First-principles data

Task: estimate the r2SCAN+rVV10 result for the etch step (*Si)2(*SiBr)SiBr + H(g) → Si-H-Si, with the radical bridging the two atoms whose bond has parted (H• breaking the Si-Si back bond) on Br-terminated Si(100)-(2×1), one Br per dimer atom (surface unit cell of 1.18 nm²) (remark: this method missed its lab check on barriers; semilocal DFT tends to lower or remove radicals' barriers; the saddle covers only a later part of the step).
Answer: transition-state energy relative to the initial state of the path 0.19 eV and ETS relative to the separated reactants -0.54 eV

Q: What does rev-vdW-DF2//r2SCAN+rVV10 give for the reaction O-H* + O-ZnMe* → (O)2Zn* + CH4 (later ligand exchange; following O-H* + ZnMe2 → O-ZnMe* + CH4; the grafted Zn is bonded to one O of the surface) on non-crystalline SiO2 with 4.1 surface OH per nm² (surface cell area 1.45 nm²) (remark: r2SCAN+rVV10 missed its lab check on barriers; may be largely strain; one patch of a glass that a learned potential made)?
A: The activation energy is 1.29 eV and the ΔE‡_rev (adsorbed products) is 1.25 eV.